Calculated properties

Ag substituting for Zn (Ag<sub>Zn</sub>) in sphalerite (ZnS) (in its lowest form at each charge) was studied in HSE06 (remark: not checked against measurements), where its change in formation energy at a hydrostatic volume change of +1.5% (charge +1, Fermi level at the valence band top) equals -56 meV.